Computed values

| Compound | Space group | Case | measured | Functional | B0 [GPa] |
|---|---|---|---|---|---|
| LaOs₂Si₂ (lanthanum osmium silicide) | I4/mmm, no. 139 | - | - | PET-OMAD-S (machine-learned potential) | 138 |
| AlBP₂ | R3m, no. 160 | -1% biaxial strain in the (11-20) plane | - | PBEsol | 115 |
| body-centered cubic sodium | - | at 4 GPa | Na (bcc, Im-3m) at ambient pressure: bulk modulus = 6.4 GPa | PBEsol | 21 |
| spinel MgAl₂Se₄ | - | - | - | PBEsol | 68 |
| MgBe₇ intermetallic | P-6m2, no. 187 | - | - | PBEsol | 100 |
| cubic boron nitride | - | - | bulk modulus = 370 GPa (cubic) | LDA | 403 |
| LuScP₂O₈ | I-4m2, no. 119 | - | - | PBEsol | 160 |
| potassium fluoride | Fm-3m, no. 225 | - | bulk modulus = 30.22 GPa (298 K, isothermal) | PBE | 30 |
| LaIr2 | Fd-3m | - | - | PET-OMAD-S (machine-learned potential) | 174 |
| rock-salt TlCl | Fm-3m | - | TlCl (cubic, Pm-3m): bulk modulus = 23.6 GPa (single crystal, 293 K, from single-crystal elastic constants) | LDA | 30 |
| In2AlN3 | P-3m1 | - | - | PBEsol | 202 |
| NiCuAl3 | P3m1 | - | - | PBEsol | 130 |
| CoRhAl₃ intermetallic | P3m1, no. 156 | - | - | r2SCAN | 155 |
| MgZn₃Se₄ (magnesium zinc selenide) | I-42m, no. 121 | - | - | PBEsol | 60 |
| Ag₂CuIn intermetallic | I-4m2, no. 119 | - | - | PET-MAD-S 1.6 (machine-learned potential) | 90 |
| KTaS₃ (potassium tantalum sulfide) | Pm-3m, no. 221 | - | - | PBEsol | 89 |